Calculated properties

compound, symmetry, method, intrinsic resistivity at 300 K [micro-ohm cm]
Sc2RuAg3, #123, r2SCAN, 10.8
KAlSn, #129, PBEsol, 51.8
Li2TaH5, R-3m, PBEsol, 78.4
SrPtCd, #189, r2SCAN, 14.4